Si replacing Cu at the Σ5 [001](310) symmetrical tilt boundary of fcc Cu, boundary area 0.20 nm² per silicon atom, laterally clamped tension normal to the boundary at 0 K, bicrystal with 40 sites, least width 3.6 Å, boundary spacing 12 Å, clean bicrystal length as gauge length, tension counted positive by RPBE (remark: not fully relaxed) → normal stress σn (ε = 13.5%) 8.1 GPa, normal stress σn (ε = 15%) 8.7 GPa